Simulation summary

| compound | case | method | remark | result |
|---|---|---|---|---|
| hydroxylated MgO(111) substrate with 13.1 × 10¹⁴ bridging OH groups/cm² | C atom (in CH3O3S; bonded to 3 H and S) of the adsorbed product of the step OH* + MeSO3H → O3SMe* + H2O, at a coverage of 1.09/nm² | r²SCAN ΔSCF on r²SCAN+rVV10 geometries | not checked against measurements; the product may have lower forms | C 1s XPS chemical shift vs. gas-phase CH3SO3H (C bonded to 3 H and S) -3.05 eV; initial-state part of the C 1s shift (relative to C bonded to 3 H and S in gaseous MeSO3H) -1.94 eV; final-state (screening) part of the C 1s shift (relative to C bonded to 3 H and S in gaseous MeSO3H) -1.11 eV |
| amorphous InGaZnO$_4$ with 6.9 OH groups/nm² | C atom (in C11H24N3Zr; bonded to 3 H and N; one of 6 alike) of reacted ZrCp(NMe2)3 (turned into C11H24N3Zr (with H from the slab, on Ga and O)), at a coverage of 0.86/nm² | PBEsol ΔSCF on r²SCAN+rVV10 geometries | not checked against measurements; one small patch, and a learned potential made the glass; the surface is metastable, as it has a lower form; other products may be lower | ΔBE(C 1s) relative to C bound to 3 H and N in CpZr(NMe2)3 vapor 0.27 eV |
| clean (110) surface of RuAl | C atom (in C8H10O2Ru; bonded to 3 C and Ru; one of 2 alike) of reacted tricarbonyl(2,3-dimethylbutadiene)ruthenium (split into C8H10O2Ru (on Al and Ru) and CO (on Ru)), at a coverage of 1.00/nm² | r²SCAN ΔSCF on r²SCAN+rVV10 geometries | not checked against measurements; other products may be lower; a charge-transfer final state, so the main line may lie higher | core-level C 1s binding-energy shift (relative to C bonded to 3 C and Ru in gaseous Ru(dmbd)(CO)3, after adding the adsorbate-free surface's work function) -1.93 eV; final-state (screening) part of the C 1s shift (relative to C bonded to 3 C and Ru in gaseous Ru(dmbd)(CO)3, after adding the adsorbate-free surface's work function) -2.11 eV |
| bare AlN(10-10) | C atom (bonded to H and 2 C; C-C 1.38 to 1.39 Å; one of 2 alike) of intact adsorbed pyridine, coverage 1.08 per nm² | PBEsol ΔSCF on r²SCAN+rVV10 geometries | not checked against measurements; less sure, as electrons probably drifted into a level that the hole pulls down | core-level C 1s binding-energy shift (relative to C bonded to H and 2 C in gaseous pyridine, 1.39 and 1.39 Å from its heavy neighbours) 0.12 eV |
| amorphous Si$_3$N$_4$ bearing 4.3 NH$_2$ groups and 4.3 NH groups per square nanometer | C atom (bonded to 3 H and Ga; one of 3 alike) of intact adsorbed GaMe3, at a coverage of 0.86/nm² | PBEsol ΔSCF on r²SCAN+rVV10 geometries | not checked against measurements; one small patch, and a learned potential made the glass; the surface is metastable, as it has a lower form | C 1s XPS chemical shift vs. gas-phase Ga(CH3)3 (C bonded to 3 H and Ga) -2.32 eV |
| α-cristobalite SiO$_2$ (101) with silanol number α$_{OH}$ = 4.9 nm⁻² (single silanols) | C atom (in a molecule with no bond to the surface; bonded to 2 H, C and Si) of intact adsorbed (3-aminopropyl)triethoxysilane, at a coverage of 0.61/nm² | HSE06 ΔSCF on r²SCAN+rVV10 geometries | not checked against measurements | core-level C 1s binding-energy shift (relative to C bonded to 2 H, C and Si in gaseous APTES) 0.35 eV |
| nitrided SiO2 on the polar faces of 4H-SiC | C atom (bonded to 1 H at 1.09 Å and 3 Si at 1.98 to 2.01 Å; 4.8 Å from the defect's centre; 0.5 Å into the amorphous SiO2 from the interface at the Si face (0001) of 4H-SiC) at interstitial H (charge -1; 5.3 Å into the amorphous SiO2 from the interface at the Si face (0001) of 4H-SiC) in a stack | r²SCAN ΔSCF on HSE06 geometries | atoms' shifts narrowly missed their lab check; one small model of the interface; atoms move off their sites | XPS binding-energy shift of C 1s from the same atom's defect-free value -0.27 eV |
| Mo(110) with half a monolayer of O adsorbed at three-fold hollows in a (2×1) pattern | C atom (in CH3; bonded to 3 H, and to 3 Mo of the surface) of reacted AlMe2(OiPr) (split into C4H10AlO (on Mo and O) and CH3 (on Mo)), at a coverage of 0.89/nm² | PBEsol ΔSCF on r²SCAN+rVV10 geometries | not checked against measurements; other products may be lower | C 1s binding energy plus adsorbate-free surface work function, minus the 1s binding energy of C bonded to 3 H and Al in gaseous dimethylaluminium isopropoxide -0.60 eV |
| clean (100) surface of TiN | C atom (bonded to 2 H, N and C) of intact adsorbed BuNH2, at a coverage of 0.86/nm² | PBEsol ΔSCF on r²SCAN+rVV10 geometries | not checked against measurements; the hole is probably overscreened in this small cell | core-level C 1s binding-energy shift (relative to C bonded to 2 H, N and C in gaseous BuNH2, after adding the adsorbate-free surface's work function) -1.11 eV |
| bare Rh(111) | C atom (in CO; bonded to O, and to 3 Rh of the surface; one of 2 alike) of reacted Mo(CO)6 (split into C4MoO4 (on Rh) and 2 × CO (on Rh)), coverage 1.01 per nm² | PBEsol ΔSCF on r²SCAN+rVV10 geometries | not checked against measurements; other products may be lower | chemical shift ΔE$_b$ of the C 1s photoelectron line after adding the work function of the surface without adsorbates, taking C attached to O and Mo in gas-phase Mo hexacarbonyl as zero -2.72 eV |
| clean Ru(0001) | C atom (in C12H10Mo; bonded to H and 2 C, and to Ru of the surface) of reacted Mo(C6H6)2 (split into C12H10Mo (on Ru) and 2 × H (on Ru)), at a coverage of 0.99/nm² | PBEsol ΔSCF on r²SCAN+rVV10 geometries | not checked against measurements; other products may be lower | core-level C 1s binding-energy shift (relative to C bonded to H, 2 C and Mo in gaseous Mo(C6H6)2, after adding the adsorbate-free surface's work function) -0.46 eV |
| amorphous Al$_2$O$_3$ with 7.2 OH groups/nm² | C atom (bonded to 3 H and Al; one of 3 alike) of intact adsorbed AlMe3, at a coverage of 0.90/nm² | PBEsol ΔSCF on r²SCAN+rVV10 geometries | not checked against measurements; one small patch, and a learned potential made the glass; the surface is metastable, as it has a lower form; at best metastable, as a reacted form is lower; a bond of the surface opens | C 1s BE shift from the vapor-phase AlMe3 value for C with bonds to 3 H and Al -1.61 eV |
| pristine (-111) facet of m-ZrO$_2$ | C atom (in C5H7O2; bonded to O and 2 C; one of 2 alike) of reacted acetylacetone (enol) (split into C5H7O2 (on Zr) and H (on O)), at a coverage of 0.75/nm² | PBEsol ΔSCF on r²SCAN+rVV10 geometries | not checked against measurements; other products may be lower | C 1s binding energy shift vs. gas-phase acetylacetone (reference C bonded to O and 2 C, bond lengths to non-H atoms 1.31, 1.38 and 1.49 Å) -0.77 eV |
| bare (10-10) facet of hexagonal wurtzite ZnO | C atom (in C2H6N; bonded to 3 H and N; C-N 1.45 Å) of the adsorbed product of the step Hf(NMe2)4 → Hf(NMe2)3* + NMe2*, at a coverage of 0.75/nm² | PBEsol ΔSCF on r²SCAN+rVV10 geometries | not checked against measurements; the product may have lower forms | C 1s binding energy shift relative to C bonded to 3 H and one N in gas-phase TDMAH -1.05 eV |
| (0001)-oriented 4H-SiC with all top-layer Si atoms capped 1:1 by H | C atom (in C6H18HfN3; bonded to 3 H and N; one of 6 alike) of the adsorbed product of the step Si-H* + Hf(NMe2)4 → Si-Hf(NMe2)3* + HNMe2, at a coverage of 1.02/nm² | r²SCAN ΔSCF on r²SCAN+rVV10 geometries | not checked against measurements; the product may have lower forms | C 1s binding energy shift relative to C bonded to 3 H and one N in gas-phase TDMAH -0.03 eV; initial-state component of the C 1s XPS chemical shift with respect to C bonded to 3 H and N in gaseous tetrakis(dimethylamido)hafnium 1.02 eV; C 1s final-state shift referenced to C bonded to 3 H and N in gaseous TDMAHf -1.05 eV |
| clean Co(0001) | C atom (in C6H5S; bonded to H and 2 C) of reacted PhSH (split into C6H5S (on Co) and H (on Co)), at a coverage of 1.19/nm² | r²SCAN ΔSCF on r²SCAN+rVV10 geometries | not checked against measurements; other products may be lower | core-level C 1s binding-energy shift (relative to C bonded to H and 2 C in gaseous PhSH, 1.39 and 1.39 Å from its heavy neighbours, after adding the adsorbate-free surface's work function) -0.42 eV; initial-state part of the C 1s shift (relative to C bonded to H and 2 C in gaseous PhSH, 1.39 and 1.39 Å from its heavy neighbours, after adding the adsorbate-free surface's work function) 2.36 eV; final-state (screening) part of the C 1s shift (relative to C bonded to H and 2 C in gaseous PhSH, 1.39 and 1.39 Å from its heavy neighbours, after adding the adsorbate-free surface's work function) -2.78 eV |
| bare W(110) | C atom (in C4H10AlO; bonded to 3 H and Al) of reacted AlMe2(OiPr) (split into C4H10AlO (on W) and CH3 (on W)), coverage 0.88 per nm² | PBEsol ΔSCF on r²SCAN+rVV10 geometries | not checked against measurements; other products may be lower; a charge-transfer final state, so the main line may lie higher | C 1s binding energy plus adsorbate-free surface work function, minus the 1s binding energy of C bonded to 3 H and Al in gaseous dimethylaluminium isopropoxide -1.04 eV |
| hydroxylated monoclinic HfO2(-111), with 2.3 terminal OH and 2.3 bridging OH per nm² | C atom (in C4H10O3P; bonded to 2 H, C and P) of reacted BuPO3H2 (split into C4H10O3P (on Hf) and H (on O)), coverage 0.76 per nm² | r²SCAN ΔSCF on r²SCAN+rVV10 geometries | not checked against measurements; other products may be lower | core-level C 1s binding-energy shift (relative to C bonded to 2 H, C and P in gaseous BuPO3H2) -0.59 eV; initial-state part of the C 1s shift (relative to C bonded to 2 H, C and P in gaseous BuPO3H2) 0.38 eV; final-state (screening) part of the C 1s shift (relative to C bonded to 2 H, C and P in gaseous BuPO3H2) -0.97 eV |
| Ir(111) with one fcc-bound O atom per four top-layer Ir atoms (2×2 periodicity) | C atom (in C5MoO5; bonded to O, and to O and Ir of the surface) of reacted Mo(CO)6 (split into C5MoO5 (on Ir and O) and CO (on Ir)), at a coverage of 0.98/nm² | PBEsol ΔSCF on r²SCAN+rVV10 geometries | not checked against measurements; other products may be lower | chemical shift ΔE$_b$ of the C 1s photoelectron line after adding the work function of the surface without adsorbates, taking C attached to O and Mo in gas-phase Mo hexacarbonyl as zero -0.90 eV |
| bare Si(100), with buckled dimers (p(2×2)) | C atom (bonded to 3 H and In; one of 3 alike) of intact adsorbed InMe3, coverage 0.85 per nm² | PBEsol ΔSCF on r²SCAN+rVV10 geometries | not checked against measurements; at best metastable, as a reacted form is lower | C 1s core-electron binding energy shift (ΔCEBE) from C attached to 3 H and one In in gaseous Me3In -2.07 eV |
| diamond (C) | Nb$_{\mathrm{C}}$ defect, charge +1, atom: C with 4 C at 1.51 to 1.59 Å and 1 Nb at 2.20 Å, 2.2 Å from the defect | PBEsol ΔSCF on r²SCAN geometries | such values missed their lab check | C 1s core-level shift (CLS) referenced to the ideal bulk crystal 1.48 eV |
| pristine β-Ga$_2$O$_3$(010) | C atom (in C2H5S; bonded to 3 H and C) of reacted EtSH (split into C2H5S (on Ga) and H (on O)), at a coverage of 0.73/nm² | r²SCAN ΔSCF on r²SCAN+rVV10 geometries | not checked against measurements; the surface is metastable, as it has a lower form; other products may be lower | C 1s BE shift referenced to C with 3 H and one C as bonded neighbours in ethanethiol vapour -0.23 eV; initial-state part of the C 1s shift (relative to C bonded to 3 H and C in gaseous EtSH) 0.83 eV; final-state (screening) part of the C 1s shift (relative to C bonded to 3 H and C in gaseous EtSH) -1.06 eV |
| clean Cu(111) | C atom (bonded to F, and to 3 Cu of the surface) of intact adsorbed CF, at a coverage of 1.14/nm² | r²SCAN ΔSCF on r²SCAN+rVV10 geometries | not checked against measurements | ΔE$_B$(C 1s) relative to C bound to 4 H in CH$_4$(g), with the adsorbate-free work function φ added to the Fermi-referenced E$_B$ -1.41 eV; initial-state C 1s CLS vs C bonded to 4 H in CH$_4$(g), after adding Φ of the adsorbate-free surface 4.36 eV; final-state (FS) term of the C 1s CLS (ref. C bound to 4 H in CH$_4$ gas, adsorbate-free surface WF added) -5.77 eV |